1. (100)-oriented RhBaGe<sub>3</sub> surface [I4mm], 4.5 Å thick film: PBEsol work function 3.56 eV
2. (100)-oriented marcasite-type nickel diselenide surface [Pnnm], 12.1 Å thick film: PBEsol work function 5.06 eV
3. Mn<sub>3</sub>Zr<sub>3</sub>Ge<sub>2</sub>Si, film with its surfaces parallel to the (10-10) planes, film thickness ~11 Å, plane indexed on the ordered lattice, Ga replacing the outermost Ge atoms: PBEsol work function 3.75 eV
4. Al<sub>7</sub>Mg<sub>2</sub>Ca<sub>3</sub>, film with its surfaces parallel to the (100) planes, film thickness ~14 Å, plane indexed on the ordered lattice, Cd replacing the outermost Al atoms: HSE06 (remark: doubtful: a label or description may not fit the structure that was computed) work function 3.43 eV
5. (110)-oriented BiInCuCo surface [Pmc2<sub>1</sub>], 12.9 Å thick film: BEEF-vdW work function 4.37 eV
6. (10-10)-oriented GaIn<sub>2</sub>La<sub>3</sub> surface [P-3m1], 18.8 Å thick film: LDA work function 3.27 eV
7. (10-10)-oriented Al<sub>2</sub>Pt<sub>3</sub>Sc surface [P6<sub>3</sub>/mmc], 3.7 Å thick film: PBEsol work function 4.49 eV
8. (110)-oriented ordered Hf<sub>1.5</sub>Zr<sub>0.5</sub>Rh surface [P4/mmm], 9.2 Å thick film: HSE06 work function 3.81 eV
9. (10-11)-oriented Ga<sub>3</sub>Ba surface [P6<sub>3</sub>/mmc], 7.3 Å thick film: HSE06 work function 3.32 eV
10. Ga<sub>2</sub>AuPt, film with its surfaces parallel to the (110) planes, ~9 Å thick, indexed on the ordered crystal's axes: HSE06 work function 4.21 eV
11. (100)-oriented VTi<sub>2</sub>Si<sub>2</sub>Ge surface [Cmmm], 10.6 Å thick film: vdW-DF2 work function 4.32 eV
12. (010)-oriented PdIrGe<sub>2</sub> surface [Pmn2<sub>1</sub>], 11.1 Å thick film: PBEsol work function 4.71 eV
13. Ca2YZn3 [P4/mmm], (110) surface, 7.6 Å film: HSE06 work function 3.30 eV
14. CsCuF3 [P4/mbm], (101) surface, 8.4 Å film: PBEsol (remark: doubtful) work function 5.36 eV
15. (100)-oriented In<sub>6</sub>Ni<sub>4</sub>La surface [I-42m], 10.0 Å thick film: PBEsol work function 4.23 eV
16. (110)-oriented Zn<sub>2</sub>NiRh surface [Fm-3m], 4.1 Å thick film: HSE06 (remark: doubtful) work function 4.50 eV